Simulation summary

With DFT (PBEsol), we obtain for Al2S3 (I41md) (on the lattice of Al2Se3) (remark: doubtful) a directionally averaged hole effective mass (harmonic mean) of 1.153 m_0.
Calculations on TiFe2Sn (P4/mmm) with rVV10 (remark: without LO-TO splitting) yield a highest Γ-point phonon frequency of 292 1/cm.